Calculated properties

A neutral Ca vacancy in K3CaHP2O8 [C2/m] (60-atom cell) was studied in DFT-PBEsol, where its total spin magnetic moment of the cell equals 2 Bohr magnetons and its largest on-site spin moment equals 0.142 Bohr magnetons.

Within DFT-PBEsol, a Sb_Ti center in TiGe₃O₈ [Pmmm] (1 of 4 replaced) is found to have a total spin magnetic moment of the cell of 0.926 Bohr magnetons and a largest on-site spin moment of 0.273 Bohr magnetons.